Calculated properties

Y2Ru3Ga (P63/mmc, no. 194)
functional: DFT-r2SCAN
average Bader volume of Y: 14.8 Å3
average Bader volume of Ru: 20.7 Å3
average Bader volume of Ga: 16.2 Å3

Rb3V2Br9 (P63/mmc, no. 194)
functional: r²SCAN+U+rVV10
average Bader volume of Rb: 28.7 Å3
average Bader volume of V: 10.2 Å3
average Bader volume of Br: 36.1 Å3

Ca2PtZn2 (C2/c)
functional: DFT-r2SCAN
average Bader volume of Ca: 14.8 Å3
average Bader volume of Pt: 34.3 Å3
average Bader volume of Zn: 22.1 Å3

CsMgFe2I8 (P1, no. 1)
functional: r²SCAN+U+rVV10
average Bader volume of Cs: 42.1 Å3
average Bader volume of Mg: 6.7 Å3
average Bader volume of Fe: 15.1 Å3
average Bader volume of I: 48.4 Å3